{"formula": "Nb8Ni2AlSi", "sg": "P422, no. 89", "xc": "PBEsol", "volume per atom [Å³ per atom]": 16}
{"formula": "Sn2GeSiO8", "sg": "Cmmm", "case": "-1% uniaxial strain along [010]", "xc": "MACE-MPA-0+D3(BJ) (machine-learned potential)", "volume per atom [Å³ per atom]": 10}
{"formula": "Ca3Cd8", "sg": "Im-3m, no. 229", "xc": "PBEsol", "formation energy from the elements [eV/atom]": -0.3}
{"formula": "Li2PbGeSe4", "sg": "I-4", "xc": "HSE06@PBE", "theoretical lowest direct band-gap energy E_dir [eV]": 1.856}
{"formula": "HfSe2", "case": "sheet", "xc": "HSE06", "E_vac − E_VBM [eV]": 6.0}
{"formula": "In2AlAs3", "sg": "P3m1", "case": "-1% uniaxial strain along [1-100]", "xc": "PBEsol", "strain energy Es [meV per atom]": 0.747, "stress along the uniaxial loading direction (positive for tension) [GPa]": -0.818}
{"formula": "Sn3Si5", "sg": "R3m", "case": "+0.8% biaxial strain in the (0001) plane", "xc": "GFN1-xTB (tight binding)", "volume per atom [Å³ per atom]": 26}
{"formula": "HfMoTiN3", "sg": "P3m1", "xc": "PBE", "remark": "doubtful: it includes the strain energy of another functional's geometry", "formation energy from the elements [eV/atom]": -1.1}
{"formula": "La3YO6", "sg": "Cm, no. 8", "case": "-1% isotropic strain within the (001) plane", "xc": "PET-OMat-S (machine-learned potential)", "volume per atom [Å³ per atom]": 16}
{"formula": "ZrTiPtSe6", "sg": "R3", "case": "on the lattice of ZrSnPtSe6", "xc": "rev-vdW-DF2", "theoretical lowest direct band-gap energy E_dir [eV]": 0.524}
{"formula": "LaY", "sg": "R-3m, no. 166", "xc": "PBE", "volume per atom [Å³ per atom]": 35}
{"formula": "YLuSi2O7", "sg": "C2, no. 5", "xc": "rSCAN", "volume per atom [Å³ per atom]": 13}